DFT results

* CoS2Ti6 (#189): DFT-r2SCAN energy of formation -0.87 eV per atom
* Cu2Sb3 (#167): OFR2 (remark: doubtful: it includes the strain energy of another functional's geometry) energy of formation 0.08 eV per atom
* Ba2IrO4 (#139): DFT-r2SCAN energy of formation -2.15 eV per atom
* Ba3CaSr3 (#176): r²SCAN+SOC (remark: doubtful: it includes the strain energy of another functional's geometry) energy of formation 0.02 eV per atom
* Nb4GaC3 (P63/mmc): PET-OMAD-S (machine-learned potential) energy of formation -0.64 eV per atom
* CeGa6Ir2La (#38): rMS-RPBEl energy of formation -0.67 eV per atom
* Al2Bi5Ga4P (#146): DFT-PBEsol energy of formation 0.05 eV per atom
* In4MgMnS3Se5 (#1): PET-OMat-S (machine-learned potential) energy of formation -0.62 eV per atom
* AgPdTi8Zn2 (#139): AM05 energy of formation -0.21 eV per atom
* BiK2Rb (#187): GAM (remark: doubtful: it includes the strain energy of another functional's geometry) energy of formation -0.18 eV per atom
* Sc4AgZn2Al (R-3m): N12 (remark: doubtful: it includes the strain energy of another functional's geometry) energy of formation -0.32 eV per atom
* CaGeO7SiZr (#1): DFT-r2SCAN energy of formation -3.05 eV per atom
* TiTa2Mo6 (P-31m): DFT-r2SCAN energy of formation -0.12 eV per atom
* M'-LuTaO4 (P2/c): DFT-r2SCAN energy of formation -3.55 eV per atom
* MgVRu2 (P4/mmm): DFT-HSE06 (remark: doubtful: it includes the strain energy of another functional's geometry) energy of formation -0.38 eV per atom
* Zr2NiSi2 (C2/m): DFT (LDA) (remark: doubtful: it includes the strain energy of another functional's geometry) energy of formation -0.96 eV per atom
* CuInSe3Sr (#11): DFT-HSE06 energy of formation -1.07 eV per atom
* Cr2Mn3V4 (#164): PET-OMat-S (machine-learned potential) energy of formation -0.17 eV per atom
* Nb2Mn3Si (P63/mmc): DFT-r2SCAN energy of formation -0.31 eV per atom
* Ba2SrCa (P4mm): DFT-HSE06 (remark: doubtful: it includes the strain energy of another functional's geometry) energy of formation 0.02 eV per atom
* Co4RuZr5 (#123): DFT-HSE06 (remark: doubtful: it includes the strain energy of another functional's geometry) energy of formation -0.58 eV per atom
* AgCu (#129): PET-OMAD-S (machine-learned potential) energy of formation 0.04 eV per atom
* LuWO4 (C2/c): BEEF-vdW (remark: doubtful: it includes the strain energy of another functional's geometry) energy of formation -2.66 eV per atom
* GeMgPdPt (#216): PET-OMAD-S (machine-learned potential) energy of formation -0.58 eV per atom